Compound & Symmetry & Theory & Volume [Å³ per atom] \\
\hline
CuLa2LiO2Se2 & No. 115 & PBEsol+D3(BJ) & 17.3 \\